Calculated properties

PBEsol+DMFT run on TiCo5 (space group Cmmm) finished: largest persistent d-electron local moment in the paramagnet = 0.586 μB, maximum short-time (τ = 0) d-shell moment = 1.611 μB, mass enhancement factor = 1.907
PBEsol+DMFT run on CaYNi2As2 (space group P6_3/mmc, hexagonal), neutral vacant Y site (VY), 36-atom simulation cell finished: largest persistent d-electron local moment in the paramagnet = 0.138 μB, maximum short-time (τ = 0) d-shell moment = 0.980 μB
PBEsol+DMFT run on D019 MoIr3 finished: largest persistent d-electron local moment in the paramagnet = 0.110 μB, maximum short-time (τ = 0) d-shell moment = 1.753 μB
PBEsol+DMFT run on Mn2InTaO6 (space group R3, rhombohedral) finished: largest persistent d-electron local moment in the paramagnet = 4.835 μB, maximum short-time (τ = 0) d-shell moment = 4.852 μB
PBEsol+DMFT run on YCuMnGe2 (space group I-4m2), neutral Mn vacancy, 25-atom cell finished: largest persistent d-electron local moment in the paramagnet = 3.198 μB, maximum short-time (τ = 0) d-shell moment = 3.413 μB
PBEsol+DMFT run on Li2MnF5 (space group C2/c, monoclinic) finished: largest persistent d-electron local moment in the paramagnet = 3.921 μB, maximum short-time (τ = 0) d-shell moment = 3.970 μB
PBEsol+DMFT run on Ta4FeP (space group P4/mcc, tetragonal), substitutional Pt impurity at the Fe site (PtFe), sublattice concentration 1/4 finished: largest persistent d-electron local moment in the paramagnet = 0.213 μB, maximum short-time (τ = 0) d-shell moment = 1.740 μB
PBEsol+DMFT run on MgCr6P4 (space group P-6m2), neutral Cr-on-P antisite (9-fold site), 33-atom cell finished: largest persistent d-electron local moment in the paramagnet = 0.644 μB, maximum short-time (τ = 0) d-shell moment = 2.041 μB
PBEsol+DMFT run on L12 Fe3Pt (space group Pm-3m, cubic), substitutional Ta impurity at the Fe site (TaFe), sublattice concentration 1/24 finished: largest persistent d-electron local moment in the paramagnet = 2.099 μB, maximum short-time (τ = 0) d-shell moment = 2.534 μB
PBEsol+DMFT run on IrAlF6 (space group R-3), Mn substituting for Ir, 1 in 4 finished: largest persistent d-electron local moment in the paramagnet = 4.850 μB, maximum short-time (τ = 0) d-shell moment = 4.864 μB
PBEsol+DMFT run on ordered FeCo2Si0.5Ge1.5 (space group Pmm2, orthorhombic) finished: largest persistent d-electron local moment in the paramagnet = 1.905 μB, maximum short-time (τ = 0) d-shell moment = 2.345 μB
PBEsol+DMFT run on Ir3Co11 (space group P-6m2, hexagonal), substitutional Au impurity at the Co site (AuCo) (site 5 of 6), dopant: Au, 9.09% finished: largest persistent d-electron local moment in the paramagnet = 1.105 μB, maximum short-time (τ = 0) d-shell moment = 1.710 μB